Calculated properties

We ran r2SCAN on r2SCAN+rVV10 geometries on a surface Si atom (bonded to 3 C, and to O of the adsorbate; 0.1 Å above the adsorbate-free surface's top heavy atom) beside reacted H2O (split into OH (on Si) and H (on C)) on 4H-SiC slab with a bare (11-20) face (areal coverage of 0.93 per square nanometer) (remark: other products may be lower) and found that its net Bader charge of the silicon atom in the ground state is 2.91 e and its final-state Bader charge of Si, including the core-hole charge is 2.26 e.
We ran r2SCAN on r2SCAN+rVV10 geometries on a Si atom (in SiH3; bonded to 3 H, and to 3 O of the surface) of the adsorbed product of the step O-H* + SiH3(NiPr2) → O-SiH3* + HNiPr2 on chlorinated α-Al2O3(0001) (5.1 terminal Cl/nm², 5.1 bridging OH/nm²) (areal coverage of 0.73 per square nanometer) (remark: the product may have lower forms) and found that its net Bader charge of the silicon atom in the ground state is 2.91 e, its final-state Bader charge of Si, including the core-hole charge is 2.31 e and its increase in the adsorbate's Bader electron population with the core hole (an overestimate of the charge transfer) is 0.58.
When a Si atom (bonded to 3 Cl and Si, and to N of the surface) of intact adsorbed Si2Cl6 on Si(100)-(2×1) slab with one NH2 at the same end of every dimer in a row and one H at the opposite end (areal coverage of 0.85 per square nanometer) is calculated with r2SCAN on r2SCAN+rVV10 geometries, the net Bader charge of the silicon atom in the ground state is 2.40 e, the final-state Bader charge of Si, including the core-hole charge is 1.36 e and the increase in the adsorbate's Bader electron population with the core hole (an overestimate of the charge transfer) is 0.35.
We ran r²SCAN on the H interstitial adjacent to a Si-on-La substitution in hexagonal La2O3 in P-3m1, #164 (charge +2, atom: Si with 4 O at 1.65 to 1.67 Å, part of the defect) and found that its net Bader charge on Si in the ground state is 3.15 e.
We ran r²SCAN on a Si-on-N substitution in hexagonal Ta5N6 in P6_3/mcm, #193 and found that its net Bader charge of silicon is 0.53 e, its μ(Si) is 0 μB, its defect relaxation volume is 6.5 Å^3 and its closest Si-N contact is 1.73 angstrom.